First-principles data

We ran PBEsol on Nb2Rh (I4/mcm) (remark: without LO-TO splitting) and found that its top optical phonon is 316 cm-1.

When CsK3S2 (P-4m2) is calculated with r2SCAN, the energy of formation is -1.23 eV/atom.

We ran HSE06 on yttrium platinum silicide (Y2PtSi) (Amm2) and found that its volume is 22.3 Å³/atom.

When lanthanum cobalt germanide (LaCo2Ge2) (I4/mmm) is calculated with SCAN+rVV10, the density of states within about 0.2 eV of the Fermi level is 0.614 states/eV per atom.

We ran rVV10 on Si3GeTe4I4 (P1) (-1.5% biaxial strain in the (010) plane) and found that its energy relative to the unstrained cell is 1.841 meV/atom and its mean in-plane stress, positive in tension is -0.575 GPa.

We ran HSE06 on NaLuRuH6 (F-43m) and found that its mean electron mass is 0.66 m_e.

When ThTeF2 (Pmmn) is calculated with revM06, the calculated band gap is 3.70 eV.

When K2Cd2OSe2 (C2/m) (+3% biaxial strain in the (010) plane) is calculated with PBEsol, the volume is 25.9 Å³/atom.

We ran HSE06 on gallium aluminum antimonide (Ga3AlSb4) (Cm) and found that its calculated smallest direct gap is 1.017 eV.

We ran HSE06 on strontium yttrium scandium oxide (Sr4Y3Sc5O16) (Pm) and found that its mean electron mass is 0.78 m_e.

When Rb2K2Sr3CaBi4 (Fmm2) (in the Rb2K2Sr3CaSb4 lattice) is calculated with PBEsol, the lowest optical phonon at the zone centre (negative if imaginary) is 31.84 cm⁻¹.

We ran rigid-ion Morse (force field) on nickel chromium tin oxide (NiCr2SnO6) (R3) and found that its shear modulus (Hill average) is 100.2 GPa, its Young's modulus (Hill average) is 258.4 GPa, its elastic constant C11 is 346.6 GPa, its elastic constant C12 is 146.7 GPa, its elastic constant C13 is 136.4 GPa and its elastic constant C33 is 316.6 GPa.

When Cs3F2Br (P-3m1) (-4.5% biaxial strain in the (10-10) plane, other dimensions held) is calculated with PET-OMat-S (machine-learned potential), the energy relative to the unstrained cell is 18.93 meV/atom and the mean in-plane stress, positive in tension is -2.180 GPa.

When L12 Ag3In (+0.5% strain applied along the [111] axis) is calculated with HISS (remark: doubtful: the k-mesh, or the interpolation on it, may be too coarse), the energy relative to the unstrained cell is 0.198 meV/atom and the uniaxial stress, positive in tension is 0.666 GPa.

When potassium lutetium indium oxide (K2LuInO4) (P2/m) is calculated with r2SCAN, the volume is 14.9 Å³/atom.

When CrWCl4F2 (P-1) is calculated with PBEsol, the mean distance from Cl to its 2 nearest neighbours is 2.383 Å.